Calculated properties

DFT-HSE06 gives Sc₂TiO₅ [P2₁/c, no. 14] a formation energy of -3.57 eV/atom.
DFT-r2SCAN predicts that Ti₅B₂O₃ [Cmmm, no. 65] has a formation energy of -1.95 eV/atom.
DFT-r2SCAN predicts that ZnV2O6 [P-1] has a formation energy of -2.33 eV/atom.
DFT-r2SCAN predicts that La₄CuAu₂As₈ [P2, no. 3] has a formation energy of -0.99 eV/atom.